We ran rev-vdW-DF2 on the AbA-CaC-AbA polytype of 3-layer MoSe₂ (stacking order: bottom → top, anions: uppercase) (remark: not checked against measurements; sensitive to the choice of valence shells) and found that its interlayer binding energy per van der Waals gap is 22.57 meV/Å².